Computed values

Q: What does optB88-vdW//r2SCAN+rVV10 give for the reaction Mo(CO)6 → Mo(CO)5* + CO* at a full inhibitor layer of 1-octanethiol (bound by OctSH → C8H17S* + ½ H2; 5.9 per nm²) on pristine Mo(110) (1.54 nm² supercell) (remark: not checked against measurements; the inhibitors move aside, over an unknown barrier; the top may be a constrained point on the way into the layer)?
A: The transition-state energy referenced to the reactants at infinite separation is 6.22 eV and the ΔE$_{TS}$, inhibited minus uninhibited surface, each at its best site is 10.54 eV.

Task: estimate the harmonic transition-state theory on rev-vdW-DF2 result for the reaction O3* → O2* + O* on Ru(0001) precovered with 1.9 (Cp) per nm² (1.59 nm² cell) (remark: this method missed its lab check on clean surfaces' barriers; an adsorbed state may be short-lived; no saddle, as the path falls straight to the products; may be too fast, as any rise to the separated fragments isn't counted; a reactant or product has no intact minimum).
Answer: log10 of the reverse rate coefficient in s⁻¹ per surface site at 300 °C, for unit coverages of the reacting species -12.6

Task: estimate the B3LYP-D4/C-PCM result for the first transition state in the aqueous cleavage of the Al-O bond of Al(OH)2(H2O)-OSi(OH)3 (a cluster model of a silicate of Al) by F⁻ (3 further explicit waters, etchant at 1 mol/L, a path on which the metal first binds the new group; at this point: Al-F forms).
Answer: distance between the central Al and the leaving O 1.748 angstrom, imaginary-mode frequency ν$_i$ (magnitude) 101 cm⁻¹, length of the forming Al–F bond 2.756 angstrom and ∠(incoming group···central atom–leaving group) 84 deg

Task: estimate the ωB97M-V//ωB97X-D3(BJ) result for the gas-phase reaction Hf(CH3O)(MeCp)2(CH3) + SiH3NHSiH3 → Hf(N(SiH3)2)(CH3O)(MeCp)2 + CH4 (second reactant: a molecular model of an imide bridge; surface modeled: silicon nitride) (remark: not checked against measurements).
Answer: H(TS) − H(separated reactants) at 298 K on the singlet (S = 0) surface 83.7 kJ/mol

Q: What does a collision-limit estimate on CCSD(T)//PBE0-D3(BJ) give for the gas-phase reaction GaCp3 → GaCp2 + Cp (remark: not checked against measurements; a species has a lower, rearranged form)?
A: The log10 of the upper-bound first-order rate constant (s⁻¹) in the high-pressure limit at 200 °C is -7.3, the log10 of the upper-bound first-order rate constant (s⁻¹) in the high-pressure limit at 300 °C is -2.3 and the log10 of the upper-bound first-order rate constant (s⁻¹) in the high-pressure limit at 400 °C is 1.1.

Q: What does r2SCAN+rVV10 give for one Ar atom in amorphous-phase ZrO$_2$ (at one cell's limiting aperture, a ring window of 5 Zr and 5 O atoms, centered 1.74 Å from the closest atom of the undeformed glass, nearest contact Ar–O 2.36 Å) (remark: not checked against measurements; a learned potential made the glass; bonds of the glass change; a lower path may be missing)?
A: The activation energy for permeation, from the gas phase to the top of the easiest path through the glass is 5.87 eV, the diffusion barrier (highest point on the lowest-barrier path through the glass, relative to the lowest-energy site) is 4.63 eV and the ZPE correction to the permeation barrier is 0.04 eV.

Task: estimate the r²SCAN result for an O atom (bonded to 1 In, 1 Ga and 2 Zn; 3.25 Å from the defect) at interstitial H (charge +1; as a hydroxyl; nearest metals Zn at 2.3 Å, Zn at 2.3 Å, In at 2.6 Å, In at 2.9 Å and In at 3.0 Å) in amorphous In-Ga-Zn oxide (In:Ga:Zn = 3:1:2) (remark: such values missed their lab check; a learned potential made the glass).
Answer: C_Q (e²qQ/h) of ¹⁷O -2.84 MHz and η$_Q$ 0.60

Q: What does a collision-limit estimate on ωB97M-V//PBE0-D3(BJ) with Lindemann falloff give for the gas-phase reaction CH3N(CH3)CH2CH2NCH2 → CH3N(CH2)CH3 + CH2NCH2 (remark: not checked against measurements)?
A: The upper bound on the rate constant as log10(k/s⁻¹), 300 °C, 100 Pa N$_2$ is -5.8.

Task: estimate the LC-ωPBE-D3(BJ)/SMD//B3LYP-D4 result for the aqueous cleavage of the Ga-O bond of Ga(OH)F(H2O)-OGa(OH)2(H2O) (a cluster model of Ga2O3) by F⁻ (3 further explicit waters, etchant at 1 mol/L, a path on which the metal first binds the new group) (remark: this method missed its lab check; the metal has fewer neighbors than in many solids, so may react far more easily than its film; the metal may hold too few waters; ωB97M-V's barriers on metals are below measured ones; forms with a further bridge, which can be much lower, were left out).
Answer: effective activation Gibbs energy at 25 °C (maximum rise above the lowest preceding minimum, reactants included) 24.9 kJ/mol and decadic logarithm of the Eyring–Polanyi rate per bond in s⁻¹ at 25 °C with etchant at 1 mol dm⁻³ 8.4

Q: What does ωB97X-D3(BJ) give for gaseous Zr(NH2) (name: amidozirconium) (remark: a ground state's spin is unsure)?
A: The q$_{Hirshfeld}$(Zr) is 0.14 e, the sum of Hirshfeld atomic charges in the amido ligand is -0.14 e, the spin population (Hirshfeld) of the zirconium atom is 1.00 and the Hirshfeld-integrated spin density on the amide (NH2) ligand is 0.00.

Q: What does r²SCAN give for a Zn atom (bonded to 4 O; 2.70 Å from the defect) at interstitial H (charge +1; as a hydroxyl; nearest metals Zn at 2.5 Å, Zn at 2.5 Å, Zn at 2.6 Å, Zn at 2.7 Å and Zn at 2.8 Å) in a-InZnO (In:Zn = 1:5) (remark: not checked against measurements; a learned potential made the glass; includes a lasting rearrangement of the glass; without the cell's charged background, about 0.2 eV higher per unit of positive charge; with the core hole its sign may differ)?
A: The Zn 1s BE shift (initial state only) vs. mean Zn BE of the defect-free film is 0.72 eV and the change in the atom's initial-state Zn 1s binding energy on introducing the defect is 0.18 eV.

Q: What does ωB97M-V//PBE0-D3(BJ) give for the gas-phase reaction Ru(CO)4(PEt3) → Ru(CO)3(PEt3) + CO (remark: this method missed its lab check)?
A: The DH_298 (bond dissociation enthalpy) is 140.2 kJ/mol, the reaction Gibbs free energy at 298 K and 1 bar is 91 kJ/mol, the reaction Gibbs free energy at 500 K and 1 bar is 58 kJ/mol and the reaction Gibbs free energy at 700 K and 1 bar is 26 kJ/mol.